First-principles data

| Formula | Space group | Case | Method | E<sub>vac</sub> − E<sub>VBM</sub> [eV] |
|---|---|---|---|---|
| Al2PAs | R3m | (11-20) surface, 11.8 Å film | RPBE | 5.43 |